DFT results

MACE-MPA-0 (machine-learned potential) gives Zr₂VC (P6₃/mmc) a ΔEf of -0.2 eV/atom.
HSE06 predicts that potassium manganese trichloride (P2₁/m) (remark: not the ground state) has a ΔEf of -1.8 eV/atom. In experiments on KMnCl3 (phase not stated), the formation enthalpy is -223.4 kcal/mol, or -1.938 eV/atom (298 K, solution calorimetry).
rMS-RPBEl gives V4Mo3 (R-3m) (remark: doubtful: it includes the strain energy of another functional's geometry) a ΔEf of -0.1 eV/atom.
SevenNet-l3i5 (machine-learned potential) predicts that Sc₃Ta₂NbC₆ (C2/m) has a ΔEf of -0.7 eV/atom.
r2SCAN-L predicts that a sheet of InSbS4 (P2/m) (1 layer) (remark: doubtful: it includes the strain energy of another functional's geometry) has a ΔEf of -0.4 eV/atom.
PET-MAD-S 1.6 (machine-learned potential) predicts that BaCa₂Zn₂Ga₂ (R-3m) has a ΔEf of -0.4 eV/atom.
PBEsol gives Zr3Ni2PdAl3 (P-62m) a ΔEf of -0.7 eV/atom.
HSE06 predicts that RbKCdO₂ (I4mm) has a ΔEf of -1.1 eV/atom.
r2SCAN predicts that Hf₃Cu₄SiGe (P-6) has a ΔEf of -0.5 eV/atom.
HSE06 predicts that Rb₂MoCl₄Br₂ (I4/mmm) has a ΔEf of -1.5 eV/atom.
MS1 predicts that Zr₂AuGe₂ (P4/mbm) (remark: doubtful: it includes the strain energy of another functional's geometry) has a ΔEf of -0.8 eV/atom.
r2SCAN+rVV10 predicts that Pb₄Sn₄S₄Te₃Se (Cm) (remark: doubtful: it includes the strain energy of another functional's geometry) has a ΔEf of -0.5 eV/atom.
LDA predicts that ε-FeSi-type nickel monosilicide (remark: doubtful: it includes the strain energy of another functional's geometry) has a ΔEf of -0.4 eV/atom. Measurements on NiSi (Pnma) find a formation enthalpy of -20.6 kcal/mol (298 K).
PET-OMAD-S (machine-learned potential) gives MgLa₂IrRh₂Ga₄ (I2₁2₁2₁) a ΔEf of -0.7 eV/atom.
optB88-vdW gives Sn₄PtS₈Se₂ (Cm) a ΔEf of -0.5 eV/atom.
vdW-DF2 gives KNaPtAs₂ (Cmcm) a ΔEf of -0.6 eV/atom.
PBEsol gives InAu2Sb (R-3m) a ΔEf of -0.1 eV/atom.
SevenNet-0+D3(BJ) (machine-learned potential) predicts that a 2D sheet of AsNbO₄ (P-1) (number of layers: 1) has a ΔEf of -1.9 eV/atom.
PBEsol+D3(BJ) predicts that LaAuS₂ (C2/m) (remark: doubtful: it includes the strain energy of another functional's geometry) has a ΔEf of -1.3 eV/atom.
MACE-MPA-0 (machine-learned potential) gives Pd₆AuZn₂ (Fmmm) a ΔEf of -0.3 eV/atom.
r2SCAN predicts that Sr₂CaIr (Pnma) has a ΔEf of -0.2 eV/atom.
PBEsol predicts that Sc₂Co₃Cu₂Au₂ (Fmm2) has a ΔEf of -0.4 eV/atom.
r2SCAN gives YSc₂InN₄ (Imma) a ΔEf of -1.6 eV/atom.
PBEsol gives PdPt3Ni4Sn8 (I4mm) a ΔEf of -0.3 eV/atom.